We ran r²SCAN ΔSCF on the Al_Ga–Sn_Ga complex in wurtzite GaN (charge +1, atom: Sn with 4 N at 2.04 to 2.05 Å, part of the defect) (remark: such values missed their lab check, which had only other elements) and found that its core-level Sn 3d binding-energy shift (relative to Sn on Ga's site at charge +1) is 0.01 eV, its initial-state part of the Sn 3d shift (relative to Sn on Ga's site at charge +1) is 0.00 eV and its final-state (screening) part of the Sn 3d shift (relative to Sn on Ga's site at charge +1) is 0.01 eV.